monoclinic AuPd<sub>5</sub>(100) surface in C2/m, #12, 6.8 Å film by r2SCAN → mean nearest-neighbour distance 2.769 angstrom, height difference between the highest and lowest nuclei in the film 4.710 angstrom, shortest interatomic distance 2.760 angstrom
ScPd2Pb in Fm-3m, (110) surface, 9.3 Å film by r2SCAN → mean nearest-neighbour distance 2.758 angstrom, height difference between the highest and lowest nuclei in the film 7.902 angstrom, shortest interatomic distance 2.717 angstrom
monoclinic Cs<sub>2</sub>S<sub>4</sub>SrZn<sub>2</sub>(010) surface in C2/m, #12, 8.1 Å film by PBEsol → mean nearest-neighbour distance 2.554 angstrom, height difference between the highest and lowest nuclei in the film 6.335 angstrom, shortest interatomic distance 2.142 angstrom
SrCu3Si2 in P63/mmc, (10-10) surface, 7.0 Å film by r2SCAN → mean nearest-neighbour distance 2.465 angstrom, height difference between the highest and lowest nuclei in the film 6.118 angstrom, shortest interatomic distance 2.233 angstrom